We ran DFT (r2SCAN) on palladium zinc oxide (Pd3Zn2O8) (C2/m) and found that its atomic volume is 11.2 Å³/atom.
When ZrSeTe (Cm) is calculated with rVV10, the atomic volume is 29.0 Å³/atom.
When intermetallic Mg2PdSn2 (I4_1/amd) is calculated with PET-OMAD-S (machine-learned potential), the atomic volume is 21.3 Å³/atom.
When Bi5SbSe3Te6 (Cm) is calculated with rVV10, the atomic volume is 34.0 Å³/atom.
When ordered In0.875Ga0.125Se (R3m) is calculated with HSE06+D3, the atomic volume is 29.5 Å³/atom.
We ran PET-MAD-S 1.6 (machine-learned potential) on Pb3Sn2S3TeSe (Cm) and found that its atomic volume is 28.3 Å³/atom.
We ran SevenNet-0 (machine-learned potential) on intermetallic V2Fe4Ni5Pt (I4mm) and found that its atomic volume is 11.9 Å³/atom.
We ran r2SCAN+SOC on intermetallic TaTi2Nb12 (I4/m) and found that its atomic volume is 17.9 Å³/atom.
When SrAg2GeS4 (Pmn21) is calculated with hybrid DFT (HSE06), the atomic volume is 24.8 Å³/atom.
We ran DFT-PBEsol on ordered MgZr0.5Ti0.5 (P4mm) and found that its atomic volume is 20.8 Å³/atom.
When Hf2VS2Se4 (Cm) is calculated with rev-vdW-DF2, the atomic volume is 22.2 Å³/atom.
We ran DFT (r2SCAN) on ordered Sn0.5Ge0.25Si0.25 (P2_1/m) and found that its atomic volume is 27.9 Å³/atom.
When ordered Sr0.5Ca0.5Pt3Ga2 (P6/mmm) is calculated with DFT (r2SCAN), the atomic volume is 18.1 Å³/atom.
We ran PET-OMat-S (machine-learned potential) on intermetallic CoRhNi2Cu3 (P2_1/m) and found that its atomic volume is 11.8 Å³/atom.
We ran DFT (r2SCAN) on intermetallic MgRh3In2 (P4/mmm) and found that its atomic volume is 15.9 Å³/atom.
We ran BEEF-vdW on intermetallic Ta2Cu (Fmmm) and found that its atomic volume is 16.4 Å³/atom.